First-principles data

formula & system & functional & remark & E$_{vac}$ − E$_{VBM}$ [eV] \\
\hline
SnSe (tin selenide) & freestanding sheet & HSE03 & - & 4.28 \\
HfSn$_{2}$SSe$_{5}$ & freestanding sheet, +1% uniaxial strain along the shortest lattice vector & HSE06@PBE & doubtful & 6.52 \\
Sc2SeTe2 & sheet & PBE & - & 5.30 \\
ordered W$_{0.5}$Mo$_{0.5}$Te$_{2}$ & freestanding sheet, biaxial in-plane strain ε = -1% & PBE0@PBE & - & 5.25 \\
ordered W$_{0.5}$Mo$_{0.5}$S$_{2}$ & freestanding sheet & PBE & - & 5.81 \\
In3GaSe4 & sheet & PBEsol & doubtful & 6.02 \\
GeSb$_{2}$Te$_{4}$ & freestanding sheet & LDA & doubtful & 5.41 \\
W$_{3}$S$_{4}$Se$_{2}$ & freestanding sheet, biaxial in-plane strain ε = +1.5% & HSE06 & doubtful & 5.70 \\
GeS & freestanding sheet, biaxial in-plane strain ε = -1.5% & PBE & - & 4.87 \\
O$_{3}$I & freestanding sheet & r2SCAN & - & 8.51 \\
ZrSnSe$_{4}$ (zirconium tin selenide) & freestanding sheet, biaxial in-plane strain ε = -0.75% & HSE06 & - & 6.34 \\
InScS$_{3}$ (indium scandium sulfide) & freestanding sheet & PBE+D3(BJ) & - & 6.52 \\
ScSbSe$_{2}$Te & freestanding sheet, biaxial in-plane strain ε = +2% & HSE06 & doubtful & 5.19 \\
InSbTe$_{3}$ & freestanding sheet, biaxial in-plane strain ε = -1% & PBE & doubtful & 4.69 \\
InGaSe$_{3}$ (indium gallium selenide) & freestanding sheet, uniaxial strain ε$_{yy}$ = +1%, y in-plane and ⊥ shortest lattice vector & LDA & doubtful & 6.36 \\
Sb2O2ClBr & sheet, +2.4% uniaxial strain in its plane, at right angles to a shortest lattice vector & LDA & - & 7.18 \\
ordered W$_{0.5}$Mo$_{0.5}$Se$_{2}$ & freestanding sheet, uniaxial strain ε$_{yy}$ = +1.2%, y in-plane and ⊥ shortest lattice vector & HSE06 & - & 5.63 \\
BeSiCSe & freestanding sheet, same cell size and shape as BeSiCTe & r2SCAN & doubtful & 5.46 \\
Tl2AlGaSe2Te2 & sheet & PBEsol & doubtful & 5.51 \\
GeBiInTe$_{4}$ & freestanding sheet & PBE & doubtful & 5.17 \\
HfPtS$_{2}$Se$_{2}$ & freestanding sheet, biaxial in-plane strain ε = +1.6% & PBE0@PBE & doubtful & 6.74 \\
SnTe & sheet, -1.5% uniaxial strain in its plane, at right angles to a shortest lattice vector & PBE & doubtful: the k-points may have missed a band edge, or a crossing of bands & 4.02 \\
KBiCl$_{4}$ (potassium bismuth chloride) & freestanding sheet & PBE & - & 7.37 \\
VReS₄ & nanosheet, on the lattice of MoReS4 & PBEsol+SOC & - & 5.60 \\